First-principles data

Calculations on a single Co adatom on Cu(100) with Mn in a quarter of its top layer with PBEsol (remark: not checked against measurements; a lower route may have been missed; the added element's arrangement is assumed) yield a hopping barrier along the easiest diffusion direction of 0.840 eV and an adatom–substrate atom exchange barrier of 0.869 eV.